Simulation summary

wurtzite SiGe (#186) by PET-OMAD-S (machine-learned potential) → lowest optical phonon at the zone centre (negative if imaginary) 68.73 cm⁻¹
t-HfO₂, ε_biax = +2% in the (110) plane, all other strains zero by WC → lowest optical phonon at the zone centre (negative if imaginary) -28.58 cm⁻¹
Li₂TaAsO₆ (#83) by PET-OMat-S (machine-learned potential) → lowest optical phonon at the zone centre (negative if imaginary) -220.7 cm⁻¹
delta-TiN, uniaxial strain ∥ [001]: +1%, transverse dimensions constant by r²SCAN → lowest optical phonon at the zone centre (negative if imaginary) 490.4 cm⁻¹
AuPO2 (R-3m) by MACE-MPA-0 (machine-learned potential) → lowest optical phonon at the zone centre (negative if imaginary) -330.8 cm⁻¹
GeSi2 (Imm2), +1.6% biaxial strain in the (001) plane by GFN1-xTB (tight binding) → lowest optical phonon at the zone centre (negative if imaginary) 88.52 cm⁻¹
Zr₂Co₂PSb (#160) by PBE → lowest optical phonon at the zone centre (negative if imaginary) 122.7 cm⁻¹
GeSi4C5 (P3m1) by PET-OMAD-S (machine-learned potential) → lowest optical phonon at the zone centre (negative if imaginary) 128.6 cm⁻¹